Calculated properties

In–Au pair (neutral atoms, isolated), lowest-energy state found, with respect to the isolated atoms; scalar-relativistic MP2 (remark: not checked against measurements); interaction energy ΔE_int at 1.5 Å 35.22 eV; interaction energy ΔE_int at 1.6 Å 21.38 eV; interaction energy ΔE_int at 1.8 Å 6.413 eV; interaction energy ΔE_int at 2 Å 0.120 eV; interaction energy ΔE_int at 2.2 Å -2.370 eV; interaction energy ΔE_int at 2.4 Å -3.191 eV
gas-phase reaction HfCp2Cl2 + SiH(OSiH3)3 → Hf(Si(OSiH3)3)Cp2Cl + HCl, second reactant: a molecular model of a hydride; surface modeled: silica; ωB97M-V//ωB97X-D3(BJ) (remark: not checked against measurements); enthalpy change of the reaction at 298 K 150.4 kJ mol⁻¹; ΔG of reaction at 100 °C and 1 bar 168.6 kJ mol⁻¹; ΔG of reaction at 200 °C and 1 bar 173.9 kJ mol⁻¹; ΔG of reaction at 300 °C and 1 bar 179.1 kJ mol⁻¹; ΔG of reaction at 400 °C and 1 bar 184.3 kJ mol⁻¹